| Formula | Symmetry | Case | Theory | Remark | Result | experiment |
|---|---|---|---|---|---|---|
| β-Ga2O3 | C2/m | Li on the Ga site, 4-fold O-coordinated Ga site, mean distance 1.84 Å, total magnetic moment 2 μB for q = 0 and 1 μB for q = -1 | DFT (r2SCAN) | the carrier changes its orbital on the way; from an extrapolated curve; such barriers missed their lab check, and real ones can be far lower | ΔE_b for electron capture, q = 0 (classical, from potential energy curves along the configuration coordinate) 0.94 eV; Marcus electron-capture barrier, q = 0 0.99 eV | - |
| PdSi | Pnma | 0.2 at.% Pd-rich | RPBE + dilute-defect thermodynamics | the same calculation in r2SCAN missed its lab check on diffusion in compounds | E_a,eff for V_Si-mediated diffusion along [001] at 300 °C (formation + migration) 1.02 eV; effective activation energy of Pd interstitial diffusion along the c axis at 300 °C (formation + migration) 2.57 eV; effective activation energy of Si interstitial diffusion along the c axis at 300 °C (formation + migration) 3.68 eV | - |
| gas-phase dissociative ionization e⁻ + SiH3(iBu) → SiH3 + iBu⁺ (rearranged) + 2 e⁻ | - | - | B2GP-PLYP-D3(BJ)//ωB97X-D3(BJ) | not checked against measurements | thermodynamic threshold energy at 0 K 10.01 eV | - |
| polar orthorhombic (Pca21) HfO2 with Ti on 12.5% of the cation sites | - | (001) film at +2% biaxial strain, one quasi-random Hf28Ti4O64 cell | DFT (PBEsol) | not checked against measurements | a-axis length 5.312 Å; unit-cell edge b 5.077 Å; lattice constant c 4.973 Å | - |
| α-quartz SiO2 | - | Ga–N defect pair (Ga_Si–N_O), charge -1, spin 1/2, about C1 symmetry, nucleus: O with 1 Si at 1.57 Å and 1 Ga at 1.81 Å, 2.96 Å from the atom with the most spin | hybrid DFT (HSE06) | - | ¹⁷O HFC principal value A_ii (lowest in magnitude) -4.44 MHz; ¹⁷O principal hyperfine coupling constant (middle by magnitude) -4.45 MHz; oxygen-17 hyperfine interaction tensor eigenvalue farthest from zero -11.3 MHz; core-polarization contribution to the ¹⁷O isotropic hyperfine coupling constant 1.55 MHz | - |
| 2H-WS2 | P6_3/mmc | Ce on the W site | r2SCAN+rVV10 with HSE06 band edges | not checked against measurements | ZPL energy for hole capture by the -2 charge state 0.81 eV; reorganisation energy λ for hole capture by a centre of charge -2 0.02 eV; 300 K emission peak width (FWHM) for capture of a VBM hole by the -2 charge state 0.07 eV | - |
| GaAs | - | Se on the As site, 1×10²⁰ cm⁻³ of defects in the +1 charge state, neglecting phonon-carrier scattering | PBEsol (partly with r2SCAN force constants) + T-matrix and Boltzmann transport | the same calculation in r2SCAN missed its lab check on dopants that give free carriers; the defect's scattering is probably a little low | average inverse relaxation time for phonon-defect scattering at 0.5 THz 0.0031 ns⁻¹; average inverse relaxation time for phonon-defect scattering at 1 THz 0.073 ns⁻¹; average inverse relaxation time for phonon-defect scattering at 1.5 THz 1.2 ns⁻¹; average inverse relaxation time for phonon-defect scattering at 2 THz 6.2 ns⁻¹; average inverse relaxation time for phonon-defect scattering at 3 THz 3.3 ns⁻¹; average inverse relaxation time for phonon-defect scattering at 4 THz 6.2 ns⁻¹ | - |
| gas-phase reaction e + SeOF2 → SeOF + F⁺ + 2e | - | - | r2SCAN-D4//ωB97X-D3(BJ) | not checked against measurements | thermodynamic threshold energy at 0 K 21.24 eV | - |
| gaseous SiCl2(PMe3) | - | name: dichloro(trimethylphosphine)silicon | PBE0-D3(BJ)//ωB97X-D3(BJ) | not checked against measurements | vertical ionization potential 7.64 eV; first adiabatic ionization energy 6.91 eV; adiabatic electron affinity (EA_a) 0.21 eV; vertical detachment energy of the anion 2.17 eV | - |
| elementary step *Al(CH3)2 + *MoOCl4 → *Al(CH3)2Cl + *MoOCl3 on the Mo(110) surface | - | - | r2SCAN+rVV10//rev-vdW-DF2 | this method puts whole depositions too far uphill | reaction energy with each species adsorbed separately -0.69 eV | - |
| SiO2 on (001) silicon (model 2) | - | mean line of the regular Si atoms inside the amorphous SiO2 in a stack | HSE06 ΔSCF | one small model of the interface; includes this model's interface dipole | silicon 2p photoelectron binding energy E_b below the Si valence-band top, calibrated to one experimental reference line 103.22 eV | - |
| monoclinic ZrO2 | P21/c | vacancy of Zr, charge -1, spin 1/2, about C1 symmetry, nucleus: O with 2 Zr at 1.92 to 1.97 Å, 2.57 Å from the atom with the most spin | DD-PBE0 on HSE06 geometries | the state is in doubt | isotropic hyperfine parameter a for ¹⁷O -4.17 MHz; anisotropic part b of the ¹⁷O hyperfine interaction (A∥ = a_iso + 2b) -3.46 MHz; nuclear quadrupole coupling constant of ¹⁷O 1.30 MHz; net unpaired spin inside the atomic Voronoi polyhedron 0.019 electrons | - |
| atomic N adsorbed on Al/Sc-terminated Al3Sc(111) | - | - | r2SCAN+rVV10//rev-vdW-DF2 | the same calculation in rev-vdW-DF2 missed its lab check | ΔE_f [NH3(g)/H2(g) reference] -0.25 eV | - |
| β-Si3N4 | P6_3/m | Rh at an interstitial site, overall spin moment 1 μB when the defect charge is 0, 0 μB when it is -1 | DFT (r2SCAN) | - | generalized coordinate change ΔQ, charge states 0/-1 4.78 amu^½ Å; maximum atomic displacement between charge states 0 and -1 0.44 Å | - |
| clean Rh(111) | - | N atom (bonded to 2 C and Hf) of intact adsorbed Hf(NMe2)4, adsorbed at a surface density of 1.01 × 10¹⁴ per cm² | r2SCAN ΔSCF on r2SCAN+rVV10 geometries | its lab check passed, but had no case like this; the hole is probably overscreened in this small cell; a charge-transfer final state, so the main line may lie higher | BE(N 1s) relative to the Fermi edge with single-line experimental calibration 397.96 eV | - |
| HfO2 (polar orthorhombic, Pca2_1) co-doped with La on 6.25% and Si on 3.12% of cation sites, with charge-compensating vacancies on 1.56% of the O sublattice | - | fully relaxed, single Hf29La2SiO63 SQS | DFT-LDA | not checked against measurements; a more distorted form of the stress-free polar phase is lower | tr(ε_∞)/3 5.05 | - |
| C | Fd-3m | B at an interstitial site | DD-RSH-CAM | a lower state may be missing; the guest may have taken a host atom's site; this method missed its lab check | minimum stable charge q_min -2 e | - |
| RuAl(110) (clean surface) | - | surface Ru atom (bonded to 6 Al and 4 Ru, and to Ga of the adsorbate; level with the adsorbate-free surface's top heavy atom) beside reacted GaCl3 (split into ClGa (on Ru) and 2 × Cl (on Al and Ru)), adsorbed at a surface density of 1.00 × 10¹⁴ per cm² | PBEsol ΔSCF on r2SCAN+rVV10 geometries | its lab check passed, but had no case like this; other products may be lower | ruthenium 3d5/2 core-electron binding energy shift (ΔCEBE) from the same level in the substrate 0.00 eV | - |
| layer of adsorbed C atoms on Si/Ti-terminated C54 TiSi2(131) (lattice parameters a < b < c) | - | supercell area of 1.11 nm² | rev-vdW-DF2 | not checked against measurements; the surface itself rearranges; may be far too high, as forms that rebuild the surface were set aside | mean formation energy per adsorbate at 10.0 per nm², against CH4(g) and H2(g) 1.93 eV | - |
| monoclinic HfO2(-111) hydroxylated to 2.3 bridged and 2.3 terminal OH groups/nm² | - | Si atom (bonded to 3 H and Si) of intact adsorbed Si2H6, adsorbed at a surface density of 0.76 × 10¹⁴ per cm² | PBEsol ΔSCF on r2SCAN+rVV10 geometries | not checked against measurements | Si 2p3/2 binding energy minus that of Si bonded to 3 H and Si in gaseous Si2H6 -1.88 eV | - |
| TiZrPb2O6 | R3m | Hf on the Ti site, μ_i = μ_i(pure element) for every species | rev-vdW-DF2 with HSE06 band edges | not checked against measurements | defect formation energy E^f for a mid-gap Fermi level -1.04 eV; thermodynamically stable charge state at E_F = E_VBM + E_g/2 0.00 e | - |
| TiN | Fm-3m | γ-line for a rigid shift of 1/2[1-10] on the (111) plane | DFT (r2SCAN) | not checked against measurements | unstable stacking fault energy γ_usf with in-plane relaxation also allowed 1661 mJ/m²; normalized displacement at the GSFE curve maximum, with sideways relaxation also allowed 0.3 | - |
| AlIr | Pm-3m | freestanding 2.96 nm (110) film, thickness of 14 atomic planes | RPBE on rescaled r2SCAN geometries | not checked against measurements | energy per atom relative to the bulk crystal at 0 K 0.093 eV per atom; excess energy per unit nominal surface area at 0 K 1.60 J m-2 | - |
| aqueous conversion of [Cu(C2H2N3)(H2O)4]⁺ (square pyramidal, doublet, ligand bound by 1 ring N) to [Cu(C2H2N3)(H2O)5]⁺ (octahedral, doublet, ligand bound by 1 ring N) | - | balanced by liquid water; ligand, in any protonation state: 1,2,3-triazole | r2SCAN-D4/SMD//B3LYP-D4 with no outer waters | not checked against measurements | Gibbs energy change under standard-state conditions at 25 °C 0.7 kJ mol⁻¹ | - |
| PdTe2 | P-3m1 | - | DFT (PBEsol) | without dispersion, so weakly bound layers or chains may lie too far apart | unit cell dimension a 4.041 Å; lattice parameter c 5.068 Å | a = 4.037, c = 5.132 Å (merenskyite) |
| the second intermediate in the aqueous oxidation of the Si-Ge bond of Si(SiH3)2(OH)-GeH3 (a cluster model of SiGe) by H2O2 | - | 3 further explicit waters, etchant at 1 mol/L, multistep oxidation; at this point: adduct | ωB97M-V/SMD//B3LYP-D4 | - | Wiberg bond index (WBI) for the Si-Ge bond to the departing group 0.75; IAO-derived charge of the silicon center 0.68 e; partial charge on the leaving germanium from intrinsic atomic orbital analysis 0.06 e | - |
| gaseous As(OH)2 | - | name: dihydroxoarsenic | ωB97X-D3(BJ) | - | zero point energy (ZPE) 0.725 eV; lowest harmonic vibrational frequency 129 cm^-1; harmonic wavenumber of the highest-frequency mode 3878 cm^-1 | - |
| InHg | R-3m | structure optimized with r2SCAN | hybrid DFT (HSE06) | - | ballistic conductance per unit area across the (0001) plane 0.985 ×10¹⁵ S/m²; ballistic conductance per unit area across the (10-10) plane 0.899 ×10¹⁵ S/m²; ballistic conductance per unit area across the (11-20) plane 0.878 ×10¹⁵ S/m²; ballistic conductance per unit area across the (10-11) plane 0.908 ×10¹⁵ S/m² | - |
| near-interface Ge dangling bond with three Ge back-bonds at HfO2/Ge(001) | - | interface 1 (HfO2 on the upper Ge(001) face), 0.4 Å into the Ge | hybrid DFT (HSE06) | one site in one model; one charge is only metastable; a nearby site is lower; a lower state of another sort isn't counted; this method failed its lab check on Si and SiC | Fermi energy relative to the Ge VBM at which charge states +1 and 0 are equally stable -0.27 eV; depth of the (+1/0) transition level below the Ge conduction band edge 0.93 eV; (+1/0) charge transition level above the a-HfO2 VBM 1.62 eV; (+1/0) charge transition level below the CBM of amorphous HfO2 3.94 eV | - |
| Hf0.5Zr0.5O2, tetragonal, S.G. P42/nmc | - | lattice-matched to the polar phase's (111) plane under -3% biaxial strain, own minimum-energy orientation, cation disorder from a single Hf16Zr16O64 SQS | DFT-LDA | the same calculation in r2SCAN+rVV10 missed its lab check; the tetragonal cell is distorted, and is tetragonal only on average | energy relative to the polar orthorhombic Pca2_1 film -17.6 meV per formula unit | - |
| the gas-phase dissociative ionization e⁻ + Hf(EtCp) → Hf + EtCp⁺ + 2 e⁻ | - | - | r2SCAN-D4//ωB97X-D3(BJ) | not checked against measurements; an atom's spin-orbit lowering may be too small; a ground state's spin is unsure | thermodynamic threshold energy at 0 K 11.96 eV | - |
| a free-standing (-111) film of 6 cation layers cut from monoclinic (P21/c) Hf0.5Zr0.5O2 | - | Hf and Zr in alternate planes, bare | r2SCAN+rVV10 | not checked against measurements | effective coordination number in cation layer 1 from the surface, averaged over both faces 5.8; effective coordination number in cation layer 2 from the surface, averaged over both faces 6.8; effective coordination number in cation layer 3 from the surface, averaged over both faces 6.7 | - |